DFT results

- FeMnPt (No. 44): PBE (remark: not the ground state) formation enthalpy -0.05 eV/atom
- CsLaNb2O7 (P4/mmm), +1% uniaxial strain along [100]: PET-MAD-S 1.6 (machine-learned potential) energy relative to the unstrained structure 0.921 meV/atom, uniaxial stress σ (positive in tension) 1.949 GPa